grain boundary diffusion of Zn along the Σ5 (210)[001] symmetric tilt grain boundary in fcc Ir by RPBE (remark: the same calculation in r2SCAN missed its lab check) => relative energy of substitutional Zn, referenced to the most stable Zn state there 0.00 eV, substitutional zinc–iridium vacancy pair energy relative to the most stable zinc state there 0.95 eV, energy penalty for Zn as an interstitial or interstitialcy relative to its most stable state there 0.92 eV
Zn diffusion along the coincidence interface of Ru(0001) with Si-terminated 3C-SiC(111), 4:3 surface unit cells, twist angle 30°, in-plane strain in SiC of 1.4% and 1.4% by RPBE (remark: the same calculation in r2SCAN missed its lab check; an idealized interface) => relative energy of substitutional Zn, referenced to the most stable Zn state there 0.00 eV, substitutional zinc–ruthenium vacancy pair energy relative to the most stable zinc state there 1.76 eV, energy penalty for Zn as an interstitial or interstitialcy relative to its most stable state there 2.87 eV